Calculated properties

formula; space group; theory; result
YZr3; Pmmn, No. 59; DFT (r2SCAN); "interband ε2 (0.5 eV) 65; interband ε2 (0.75 eV) 46; interband ε2 (1 eV) 44; interband ε2 (1.25 eV) 36; interband ε2 (1.5 eV) 33; interband ε2 (2 eV) 28"
Ca2Au12Zn5; R-3m, No. 166; DFT (r2SCAN); "interband ε2 (0.5 eV) 124; interband ε2 (0.75 eV) 72; interband ε2 (1 eV) 42; interband ε2 (1.25 eV) 30; interband ε2 (1.5 eV) 19; interband ε2 (2 eV) 8.9"
La6Si2AsI3; C2/m, No. 12; r2SCAN+rVV10; "interband ε2 (3 eV) 9.7; interband ε2 (5 eV) 5.5"
Y4Rh3Pd; P4/mmm; DFT (r2SCAN); "interband ε2 (0.5 eV) 71; interband ε2 (0.75 eV) 41; interband ε2 (1 eV) 28; interband ε2 (1.25 eV) 21; interband ε2 (1.5 eV) 15; interband ε2 (2 eV) 8.8"
Ag3ZnGa2; Pmmn, No. 59; DFT (r2SCAN); "interband ε2 (0.5 eV) 121; interband ε2 (0.75 eV) 64; interband ε2 (1 eV) 39; interband ε2 (1.25 eV) 35; interband ε2 (1.5 eV) 33; interband ε2 (2 eV) 21"
NiPdCuZn; F-43m; DFT (r2SCAN); "interband ε2 (0.5 eV) 20; interband ε2 (0.75 eV) 42; interband ε2 (1 eV) 41; interband ε2 (1.25 eV) 30; interband ε2 (1.5 eV) 23; interband ε2 (2 eV) 21"
LaNi2Zn9; I41/amd; DFT (r2SCAN); "interband ε2 (0.5 eV) 107; interband ε2 (0.75 eV) 56; interband ε2 (1 eV) 40; interband ε2 (1.25 eV) 36; interband ε2 (1.5 eV) 30; interband ε2 (2 eV) 24"
Ti2Ni2Ga; Immm, No. 71; DFT (r2SCAN); "interband ε2 (3 eV) 17; interband ε2 (5 eV) 9.2"